First-principles data

Within r²SCAN+rVV10, the reaction Bi(CH3)3(g) → Bi(CH3)2* + CH3* (dissociative adsorption; Bi(CH3)2 goes to the P atom and CH3 to the Ga atom) at two bonded surface atoms (bare Ga and bare P) on clean GaP(110) slab (1.25 nm² cell) (remark: so low a frequency is only rough) is found to have a lower bound on the imaginary barrier frequency ω‡ of 80 cm^-1.
Within r²SCAN+rVV10, the reaction AlMe2* → AlMe* + Me* (further dissociation; following AlMe3 → AlMe2* + Me*; the grafted Al is bonded to two O of the surface) on bare monoclinic HfO2(-111) (1.31 nm² cell) (remark: so low a frequency is only rough) is found to have a lower bound on the imaginary barrier frequency ω‡ of 141 cm^-1.
The etch step (*Si)SiH3 → *SiH + SiH2(g) (SiH2 leaving; once the site has reacted with 2 H2) on H-terminated Si0.5Ge0.5(100)-(2×1) with one H per dimer atom (at the Si that starts bonded to H at 1.48, H at 1.48, H at 1.49 and Si at 2.35 Å, whose 1.48 Å bond breaks, whose 2.35 Å bond breaks, 1.22 nm² cell) was studied in r²SCAN+rVV10 (remark: one random arrangement of the alloy; the saddle covers only part of the step; so low a frequency is only rough), where its TS imag. freq. (lower limit) equals 163 cm^-1.
The reaction Ga(C2H5)3(g) → Ga(C2H5)2* + C2H5* (dissociative adsorption; Ga(C2H5)2 goes to the N atom and C2H5 to the Al atom) at two bonded surface atoms (bare Al and bare N) on clean AlN(11-20) slab (1.07 nm² cell) was studied in r²SCAN+rVV10 (remark: so low a frequency is only rough), where its lower bound on the imaginary barrier frequency ω‡ equals 48 cm^-1.
Within r²SCAN+rVV10, the reaction OH* + AcOH → OAc* + H2O (surface group's replacement) on amorphous InGaZnO4 with 6.9 OH per nm² (1.16 nm² cell) (remark: one patch of a glass that a learned potential made; so low a frequency is only rough) is found to have a lower bound on the imaginary barrier frequency ω‡ of 84 cm^-1.
The reaction H* + H* → H2(g) (recombinative desorption) at neighbouring atoms of two dimers in one row (Si-H and Si-H) on H-covered Si0.25Ge0.75(001)-2×1, strained to the lattice of Si (−3.0%) (2.36 nm² cell) was studied in r²SCAN+rVV10 (remark: one random arrangement of the alloy; so low a frequency is only rough), where its lower bound on the imaginary barrier frequency ω‡ equals 194 cm^-1.